First-principles data

HSE predicts that a defect pair of Zn-site Li and an O-site vacancy in InGaZnO4 (space group P2/m, No. 10) (no cation disorder, lowest-energy defect geometry at each charge) (remark: not checked against measurements) has a relaxation volume ΔV_rel of the -1 charge state, Fermi energy at the valence band edge of -3.7 Å3, a relaxation volume at charge -1, Fermi level at the bottom of the conduction band of -7.4 Å3, a slope of defect formation energy vs. (001) biaxial tensile strain, charge state -1, Fermi level at VBM of -5 meV/% and a formation energy strain slope, uniaxial tension ∥ [100], q = -1, EF − E_VBM = 0 of 16 meV/%.
DD-r2SCAN gives Al-site Bi in α-Al2O3 (ground-state configuration in each charge state) (remark: not checked against measurements) a relaxation volume ΔV_rel of the +2 charge state, Fermi energy at the valence band edge of 12.9 Å3, a relaxation volume at charge +2, Fermi level at the bottom of the conduction band of 29.0 Å3, a slope of defect formation energy vs. (001) biaxial tensile strain, charge state +2, Fermi level at VBM of -203 meV/% and a formation energy strain slope, uniaxial tension ∥ [100], q = +2, EF − E_VBM = 0 of -72 meV/%.
DD-r2SCAN predicts that Si-site Re in beta-Si3N4 (ground-state configuration in each charge state) (remark: not checked against measurements) has a relaxation volume ΔV_rel of the -1 charge state, Fermi energy at the valence band edge of 8.6 Å3, a relaxation volume at charge -1, Fermi level at the bottom of the conduction band of 6.4 Å3, a slope of defect formation energy vs. (001) biaxial tensile strain, charge state -1, Fermi level at VBM of -163 meV/%, a strain derivative of the defect formation energy for uniaxial stress along [100] (tensile strain positive), charge state -1, EF at the VBM, minimum over defect orientations of -135 meV/% and an upper limit over orientations of the formation energy vs. tensile strain slope, uniaxial stress along [100], charge -1, Fermi energy at the valence band edge of -1 meV/%.
HSE predicts that O-site C in monoclinic HfO2 (space group P21/c, No. 14) (ground-state configuration in each charge state) (remark: not checked against measurements) has a relaxation volume ΔV_rel of the -2 charge state, Fermi energy at the valence band edge of 7.8 Å3, a relaxation volume at charge -2, Fermi level at the bottom of the conduction band of 7.6 Å3, a slope of defect formation energy vs. (001) biaxial tensile strain, charge state -2, Fermi level at VBM of -164 meV/% and a formation energy strain slope, uniaxial tension ∥ [100], q = -2, EF − E_VBM = 0 of -128 meV/%.
r²SCAN gives an interstitial As atom in AlN (at the energy minimum of the migration path) (remark: a rival form or path lies close; not checked against measurements) a relaxation volume ΔV_rel of the -1 charge state, Fermi energy at the valence band edge of 24.0 Å3 and a relaxation volume at charge -1, Fermi level at the bottom of the conduction band of 17.2 Å3.
r²SCAN predicts that an interstitial Pd atom in monoclinic ZrO2 (space group P21/c, No. 14) (at the energy minimum of the migration path) (remark: not checked against measurements) has a relaxation volume ΔV_rel of the 0 charge state of 9.9 Å3.
r²SCAN predicts that the bound O–vacancy pair, with the vacancy on the Al site, in Ti2AlC (space group P63/mmc, No. 194) (O coordinated by 3 Ti) (remark: rough, from a coarse k-mesh) has a trace of the relaxation volume tensor of -0.9 Å3.
r²SCAN gives interstitial O in zinc-blende GaP (space group F-43m) (in the lowest form on its migration path) (remark: not checked against measurements) a relaxation volume ΔV_rel of the 0 charge state of 12.5 Å3.
r²SCAN gives Si-site Mg in NiSi (space group Pnma, No. 62) a point-defect relaxation volume from a 192-site supercell calculation of 4.0 Å3, a minimum interatomic distance between the defect atom and Ni of 2.43 Å, a Mg defect-atom offset from the site center, Δr of 0.19 Å and a Bader net charge of the magnesium atom forming the defect of 1.59 e.
r²SCAN gives an interstitial Fe atom in quartz (SiO2) (space group P3221, No. 154) (ground-state configuration in each charge state) (remark: not checked against measurements) a relaxation volume ΔV_rel of the +1 charge state, Fermi energy at the valence band edge of 11.7 Å3 and a relaxation volume at charge +1, Fermi level at the bottom of the conduction band of 26.7 Å3.
r²SCAN gives a defect pair of a substitutional C impurity and an interstitial Cr atom in Si (ground-state configuration in each charge state) (remark: the pair may not be bound) a relaxation volume ΔV_rel of the +1 charge state, Fermi energy at the valence band edge of -15.3 Å3, a relaxation volume at charge +1, Fermi level at the bottom of the conduction band of -18.1 Å3, a lowest (most negative or least positive) strain derivative of the formation energy among defect orientations, (001) biaxial tension, charge state +1, Fermi level at the valence band maximum of 97 meV/%, a (dE_f/dε_∥)_max over orientations, (001) biaxial strain, tension positive, q = +1, EF = E_VBM of 156 meV/%, a strain derivative of the defect formation energy for uniaxial stress along [110] (tensile strain positive), charge state +1, EF at the VBM, minimum over defect orientations of 46 meV/% and an upper limit over orientations of the formation energy vs. tensile strain slope, uniaxial stress along [110], charge +1, Fermi energy at the valence band edge of 87 meV/%.
DD-r2SCAN predicts that Si-site Zn in beta-SiC (ground-state configuration in each charge state) (remark: not checked against measurements) has a relaxation volume ΔV_rel of the -1 charge state, Fermi energy at the valence band edge of 5.5 Å3, a relaxation volume at charge -1, Fermi level at the bottom of the conduction band of 5.8 Å3, a slope of defect formation energy vs. (001) biaxial tensile strain, charge state -1, Fermi level at VBM of -108 meV/%, a strain derivative of the defect formation energy for uniaxial stress along [110] (tensile strain positive), charge state -1, EF at the VBM, minimum over defect orientations of -79 meV/% and an upper limit over orientations of the formation energy vs. tensile strain slope, uniaxial stress along [110], charge -1, Fermi energy at the valence band edge of -36 meV/%.
HSE gives a defect pair of Ga-site Si and an interstitial F atom in GaN (ground-state configuration in each charge state) (remark: not checked against measurements) a relaxation volume ΔV_rel of the 0 charge state of 2.1 Å3, a strain derivative of the formation energy in charge state 0 under tensile biaxial strain in the (001) plane of -38 meV/%, a minimum ∂E_form/∂ε over orientations, uniaxial tension along [100] with lateral relaxation, charge state 0 of -19 meV/% and a dE_f/dε for uniaxial stress ∥ [100] (ε > 0 in tension, q = 0, max. over orientations) of -10 meV/%.
HSE gives an interstitial Si atom in bixbyite In2O3 (space group Ia-3, No. 206) (at the energy minimum of the migration path) (remark: not checked against measurements) a relaxation volume ΔV_rel of the +4 charge state, Fermi energy at the valence band edge of 26.2 Å3 and a relaxation volume at charge +4, Fermi level at the bottom of the conduction band of 49.9 Å3.
r²SCAN gives La-site Sc in hexagonal La2O3 (ground-state configuration in each charge state) (remark: not checked against measurements) a relaxation volume ΔV_rel of the +1 charge state, Fermi energy at the valence band edge of -3.9 Å3 and a relaxation volume at charge +1, Fermi level at the bottom of the conduction band of -3.6 Å3.
HSE gives an interstitial La atom in CuAu-I ordered In0.5Ga0.5As (chemically ordered alloy, most stable configuration on the diffusion path) (remark: a rival form or path lies close; not checked against measurements) a relaxation volume ΔV_rel of the +3 charge state, Fermi energy at the valence band edge of 45.5 Å3 and a relaxation volume at charge +3, Fermi level at the bottom of the conduction band of 95.5 Å3.